DFT results

With GGA-PBEsol, we obtain for the band of the C-H stretch of CH3 bonded to C (one mode per cell) at the reacting site before the step O-H* + O-Hf(NEtMe)3* → (O)2Hf(NEtMe)2* + HNEtMe (earlier: Hf(NEtMe)4 binds at O-H and loses NEtMe as HNEtMe) on a-SiO$_2$ terminated by OH at an areal density of 4.1 nm⁻² (1.5 nm² per periodic cell) (remark: one small patch, and a learned potential made the glass) a mean internuclear distance r of the bonds taking part in the stretch of 1.104 Å.

With rev-vdW-DF2, we obtain for the band of the Si-P stretch of PH2 bonded to Si (mixed with the motion of the slab's own bonds; one mode per cell) at the reacting site after the step PH3(g) → PH2* + H* (at two neighbouring top atoms (bare Si and bare Si)) on otherwise H-saturated Si(111) surface (1.2 nm² per periodic cell) (remark: the product may have lower forms) a mean internuclear distance r of the bonds taking part in the stretch of 2.289 Å.